Simulation summary

With r2SCAN+rVV10, we obtain for yttrium-doped wurtzite GaN (16.7% of cation sites) ((0001) growth plane, -3% biaxial strain, one quasi-random Ga40Y8N48 simulation cell, free of domain walls) (remark: this method missed its lab check) a piezoelectric charge constant d33,f of a clamped film, perpendicular to the film plane of 1.99 pm/V. With r2SCAN+rVV10, we obtain for polar orthorhombic (Pca21) ZrO2 with Sr on 6.25% of the cation sites and compensating vacancies on 3.12% of the O sites ((111) film at 0% biaxial strain, one quasi-random Zr30Sr2O62 cell, single domain, axis 1 the long one and 3 along the polarization as counted from fluorite) (remark: not checked against measurements) a piezoelectric charge constant d33,f of a clamped film, perpendicular to the film plane of -3.88 pm/V. With DFT (PBEsol), we obtain for scandium-doped wurtzite AlN (33.3% of cation sites) ((0001) growth plane, 0% biaxial strain, one quasi-random Al32Sc16N48 simulation cell, free of domain walls) (remark: not checked against measurements) a piezoelectric charge constant d33,f of a clamped film, perpendicular to the film plane of 14.55 pm/V. Calculations on Pca2₁ Hf0.5Zr0.5O2 with 12.5% Ti on the cation sites (ε_biax = 0%, (001) film, one Hf14Zr14Ti4O64 SQS, monodomain, axes: 1 long, 3 along P (P = 0 in fluorite)) with DFT (PBEsol) (remark: not checked against measurements) yield a piezoelectric charge constant d33,f of a clamped film, perpendicular to the film plane of -6.03 pm/V. With DFT (PBEsol), we obtain for indium-doped wurtzite GaN (33.3% of cation sites) ((0001) growth plane, -3% biaxial strain, one quasi-random Ga32In16N48 simulation cell, free of domain walls) (remark: the same calculation in r2SCAN+rVV10 missed its lab check) a piezoelectric charge constant d33,f of a clamped film, perpendicular to the film plane of 1.51 pm/V. With DFT (r2SCAN), we obtain for Pca2₁ ZrO2 with 3.12% Ba on cation sites, compensated by vacancies on 1.56% of O sites (ε_biax = -2%, (001) film, one Zr31BaO63 SQS, monodomain, axes: 1 long, 3 along P (P = 0 in fluorite)) (remark: not checked against measurements; functionals disagree widely) a piezoelectric charge constant d33,f of a clamped film, perpendicular to the film plane of -2.09 pm/V. With r2SCAN+rVV10, we obtain for wurtzite AlN with Zn on 16.7% of the cation sites and Ti on 16.7% of the cation sites ((0001) film at +3% biaxial strain, one quasi-random Al32Zn8Ti8N48 cell, single domain) (remark: this method missed its lab check) a piezoelectric charge constant d33,f of a clamped film, perpendicular to the film plane of 12.51 pm/V. Calculations on polar orthorhombic (Pca21) Hf0.5Zr0.5O2 with Mg on 3.12% of the cation sites and compensating vacancies on 1.56% of the O sites ((111) film at 0% biaxial strain, one quasi-random Zr16Hf15MgO63 cell, single domain, axis 1 the long one and 3 along the polarization as counted from fluorite) with r2SCAN+rVV10 (remark: not checked against measurements) yield a piezoelectric charge constant d33,f of a clamped film, perpendicular to the film plane of -1.82 pm/V. Calculations on Pca2₁ Hf0.5Zr0.5O2 with 6.25% Gd on cation sites, compensated by vacancies on 1.56% of O sites (ε_biax = +2%, (001) film, one Hf15Zr15Gd2O63 SQS, monodomain, axes: 1 long, 3 along P (P = 0 in fluorite)) with DFT (r2SCAN) (remark: not checked against measurements) yield a piezoelectric charge constant d33,f of a clamped film, perpendicular to the film plane of -6.03 pm/V. Calculations on Pca2₁ Hf0.5Zr0.5O2 with 12.5% Gd on cation sites, compensated by vacancies on 3.12% of O sites (ε_biax = +2%, (001) film, one Hf14Zr14Gd4O62 SQS, monodomain, axes: 1 long, 3 along P (P = 0 in fluorite)) with DFT (PBEsol) (remark: not checked against measurements) yield a piezoelectric charge constant d33,f of a clamped film, perpendicular to the film plane of -5.27 pm/V. With DFT (PBEsol), we obtain for polar orthorhombic (Pca21) Hf0.5Zr0.5O2 with Y on 6.25% of the cation sites and compensating vacancies on 1.56% of the O sites ((001) film at -2% biaxial strain, one quasi-random Hf15Zr15Y2O63 cell, single domain, axis 1 the long one and 3 along the polarization as counted from fluorite) (remark: not checked against measurements) a piezoelectric charge constant d33,f of a clamped film, perpendicular to the film plane of -2.04 pm/V. Calculations on wurtzite AlN with Lu on 8.33% of the cation sites ((0001) film at 0% biaxial strain, one quasi-random Al44Lu4N48 cell, single domain) with r2SCAN+rVV10 (remark: this method missed its lab check) yield a piezoelectric charge constant d33,f of a clamped film, perpendicular to the film plane of 5.17 pm/V. Calculations on polar orthorhombic (Pca21) Hf0.5Zr0.5O2 ((011) film at -1% biaxial strain, one quasi-random Hf16Zr16O64 cell, single domain, axis 1 the long one and 3 along the polarization as counted from fluorite) with DFT (PBEsol) (remark: not checked against measurements) yield a piezoelectric charge constant d33,f of a clamped film, perpendicular to the film plane of -1.21 pm/V. Calculations on Pca2₁ Hf0.5Zr0.5O2 with 12.5% Sc on cation sites, compensated by vacancies on 3.12% of O sites (ε_biax = 0%, (001) film, one Hf14Zr14Sc4O62 SQS, monodomain, axes: 1 long, 3 along P (P = 0 in fluorite)) with DFT-LDA (remark: not checked against measurements; the polar phase is strongly distorted; functionals disagree widely) yield a piezoelectric charge constant d33,f of a clamped film, perpendicular to the film plane of -0.17 pm/V. With r2SCAN+rVV10, we obtain for Mg-Si co-doped wurtzite GaN with 8.33% Mg and 8.33% Si on the cation sites ((0001) growth plane, 0% biaxial strain, one quasi-random Ga40Mg4Si4N48 simulation cell, free of domain walls) (remark: this method missed its lab check) a piezoelectric charge constant d33,f of a clamped film, perpendicular to the film plane of 2.13 pm/V. With hybrid DFT (HSE06), we obtain for polar orthorhombic (Pca21) ZrO2 with Yb on 12.5% of the cation sites and compensating vacancies on 3.12% of the O sites (stress-free, one quasi-random Zr28Yb4O62 cell, single domain, axis 1 the long one and 3 along the polarization as counted from fluorite) (remark: not checked against measurements; the polar phase is strongly distorted; functionals disagree widely) a d33,f piezo coefficient of a clamped thin film (c-axis direction) of -0.62 pm/V. Calculations on Pca2₁ Hf0.5Zr0.5O2 with 3.12% Sr on cation sites, compensated by vacancies on 1.56% of O sites (ε_biax = 0%, (111) film, one Zr16Hf15SrO63 SQS, monodomain, axes: 1 long, 3 along P (P = 0 in fluorite)) with DFT (PBEsol) (remark: not checked against measurements) yield a piezoelectric charge constant d33,f of a clamped film, perpendicular to the film plane of -2.52 pm/V. With DFT-LDA, we obtain for wz-AlN with La on 16.7% of all cation sites, added plane by plane to adjacent (0001) layers (relaxed lattice, Al40La8N48 simulation cell, single ferroelectric domain) (remark: the same calculation in r2SCAN+rVV10 missed its lab check) a d33,f piezo coefficient of a clamped thin film (c-axis direction) of 5.83 pm/V. With r2SCAN+rVV10, we obtain for Mg-Zr co-doped wurtzite AlN with 8.33% Mg and 8.33% Zr on the cation sites ((0001) growth plane, -2% biaxial strain, one quasi-random Al40Mg4Zr4N48 simulation cell, free of domain walls) (remark: this method missed its lab check) a piezoelectric charge constant d33,f of a clamped film, perpendicular to the film plane of 4.14 pm/V. Calculations on Mg-Ta co-doped wurtzite AlN with 16.7% Mg and 8.33% Ta on the cation sites ((0001) growth plane, -3% biaxial strain, one quasi-random Al36Mg8Ta4N48 simulation cell, free of domain walls) with DFT (r2SCAN) (remark: the same calculation in r2SCAN+rVV10 missed its lab check) yield a piezoelectric charge constant d33,f of a clamped film, perpendicular to the film plane of 2.97 pm/V. With DFT-LDA, we obtain for Ca-Ti co-doped wurtzite AlN with 16.7% Ca and 16.7% Ti on the cation sites ((0001) growth plane, +1% biaxial strain, one quasi-random Al32Ca8Ti8N48 simulation cell, free of domain walls) (remark: the same calculation in r2SCAN+rVV10 missed its lab check) a piezoelectric charge constant d33,f of a clamped film, perpendicular to the film plane of 9.50 pm/V. Calculations on Pca2₁ Hf0.5Zr0.5O2 with 12.5% La on cation sites, compensated by vacancies on 3.12% of O sites (ε_biax = +2%, (001) film, one Hf14Zr14La4O62 SQS, monodomain, axes: 1 long, 3 along P (P = 0 in fluorite)) with DFT (r2SCAN) (remark: not checked against measurements; the polar phase is strongly distorted) yield a piezoelectric charge constant d33,f of a clamped film, perpendicular to the film plane of -4.93 pm/V. Calculations on calcium-doped wurtzite ZnO (8.33% of cation sites) ((0001) growth plane, +3% biaxial strain, one quasi-random Zn44Ca4O48 simulation cell, free of domain walls) with DFT (PBEsol) (remark: the same calculation in r2SCAN+rVV10 missed its lab check) yield a piezoelectric charge constant d33,f of a clamped film, perpendicular to the film plane of 14.07 pm/V. With DFT (PBEsol), we obtain for La,Ta-codoped polar orthorhombic ZrO2 (Pca2₁) with 6.25% La and 6.25% Ta on the cation sites (ε_biax = 0%, (001) film, one Zr28La2Ta2O64 SQS, monodomain, axes: 1 long, 3 along P (P = 0 in fluorite)) (remark: not checked against measurements) a piezoelectric charge constant d33,f of a clamped film, perpendicular to the film plane of -5.11 pm/V. Calculations on lanthanum-doped wurtzite GaN (8.33% of cation sites) ((0001) growth plane, -3% biaxial strain, one quasi-random Ga44La4N48 simulation cell, free of domain walls) with DFT-LDA (remark: the same calculation in r2SCAN+rVV10 missed its lab check) yield a piezoelectric charge constant d33,f of a clamped film, perpendicular to the film plane of 1.55 pm/V. Calculations on w-Zn0.67Mg0.33O with 12.5% Y and 6.25% compensating vacancies on the cation sublattice (no applied stress, one SQS realization with cell contents Zn23Mg16Y6O48, uniformly poled (one domain)) with DFT (r2SCAN) (remark: the same calculation in r2SCAN+rVV10 missed its lab check) yield a d33,f piezo coefficient of a clamped thin film (c-axis direction) of 11.07 pm/V. With r2SCAN+rVV10, we obtain for Pca2₁ HfO2 with 12.5% Al on cation sites, compensated by vacancies on 3.12% of O sites (ε_biax = -2%, (111) film, one Hf28Al4O62 SQS, monodomain, axes: 1 long, 3 along P (P = 0 in fluorite)) (remark: not checked against measurements; a more distorted form of the stress-free polar phase is lower) a piezoelectric charge constant d33,f of a clamped film, perpendicular to the film plane of -9.98 pm/V. With DFT-LDA, we obtain for gallium-doped wurtzite Al0.75Sc0.25N (8.33% of cation sites) ((0001) growth plane, -2% biaxial strain, one quasi-random Al32Sc12Ga4N48 simulation cell, free of domain walls) (remark: the same calculation in r2SCAN+rVV10 missed its lab check) a piezoelectric charge constant d33,f of a clamped film, perpendicular to the film plane of 5.73 pm/V. Calculations on wurtzite AlN with O on 6.25% of the anion sites and compensating vacancies on 2.08% of the cation sites ((0001) film at -2% biaxial strain, Al47N45O3 cell, single domain) with DFT (PBEsol) (remark: the same calculation in r2SCAN+rVV10 missed its lab check) yield a piezoelectric charge constant d33,f of a clamped film, perpendicular to the film plane of 3.07 pm/V. Calculations on Pca2₁ ZrO2 with 6.25% Si on the cation sites (ε_biax = -2%, (111) film, one Zr30Si2O64 SQS, monodomain, axes: 1 long, 3 along P (P = 0 in fluorite)) with DFT (r2SCAN) (remark: not checked against measurements; the polar phase is strongly distorted) yield a piezoelectric charge constant d33,f of a clamped film, perpendicular to the film plane of -14.07 pm/V. Calculations on yttrium-doped wurtzite Al0.67Sc0.33N (8.33% of cation sites) ((0001) growth plane, +1% biaxial strain, one quasi-random Al28Sc16Y4N48 simulation cell, free of domain walls) with DFT (PBEsol) (remark: the same calculation in r2SCAN+rVV10 missed its lab check) yield a piezoelectric charge constant d33,f of a clamped film, perpendicular to the film plane of 21.17 pm/V. Calculations on yttrium-doped wurtzite GaN (8.33% of cation sites) ((0001) growth plane, -1% biaxial strain, one quasi-random Ga44Y4N48 simulation cell, free of domain walls) with r2SCAN+rVV10 (remark: this method missed its lab check) yield a piezoelectric charge constant d33,f of a clamped film, perpendicular to the film plane of 2.74 pm/V.